Calculated properties

fluorite-type SrCl<sub>2</sub> was studied in diffusion Monte Carlo on cohesion (with LDA's fixed nodes), where its cohesive energy by diffusion Monte Carlo equals 4.36 eV per atom. In the lab, SrCl2 (Fm-3m) shows a cohesive energy of 302.7 kcal/mol (298 K).
trigonal Hf<sub>3</sub>P<sub>2</sub>S<sub>3</sub> (space group P-3m1) was studied in a learned potential, on a structure that the potential relaxed and DFT didn't, where its volume by a learned potential, on a structure that it relaxed and DFT didn't equals 20.92 Å³ per atom, its formation energy by a learned potential, on a structure that it relaxed and DFT didn't equals -1.472 eV per atom and its energy above rivals by a learned potential, on a structure that it relaxed and DFT didn't equals 113 meV per atom.
Within G0W0@r²SCAN (with r²SCAN's spin-orbit coupling added), orthorhombic FrCsPtSb<sub>2</sub> (space group Cmcm) is found to have a calculated least direct gap by G0W0 with spin-orbit coupling of 1.56 eV and a calculated excess of the least direct gap over the band gap by G0W0 with spin-orbit coupling of 0.16 eV.
Al2VSe4 (space group P-3m1) was studied in r²SCAN+rVV10, where its energy of formation equals -1.01 eV/atom.
Within HSE06, rhombohedral AcTlPo<sub>2</sub> (space group R-3m) is found to have a calculated least direct gap of 1.60 eV and a calculated band gap with spin-orbit coupling of 0.95 eV.
Within r2SCAN, Li4CoFeS4 (space group P1) is found to have a bulk modulus of 50 GPa.
MgBe2H6 (space group P21/c) was studied in r2SCAN, where its volume equals 9.8 Å³/atom.
BaSrCa2Si2 (space group P21/m) was studied in r2SCAN, where its volume equals 31.7 Å³/atom.